DFT results

ordered Mg0.5Zn0.5S0.5Se0.5(11-20) surface (P3m1), 8.0 Å thin film; DFT-PBEsol; ionization energy: 6.1 eV
monoclinic KO3Cl(010) surface, 14.0 Å thin film; HSE06@PBE; ionization energy: 7.8 eV
GaAl2P3 (P3m1), (11-20) surface, 5.8 Å film; revPBE; ionization energy: 5.4 eV
alpha-quartz SiO2 (P3221), (0001) surface, 9.2 Å film; HSE06@PBE; ionization energy: 9.8 eV; vs experiment: SiO2 (amorphous): ionisation energy = 9.4 eV